Computed values

[rev-vdW-DF2] CH2C adsorbed on Cu(111): nearest surface Cu distance from adsorbate C = 1.94 Å, internal C-C bond length of the adsorbate = 1.35 Å, internal C-H bond length of the adsorbate = 1.10 Å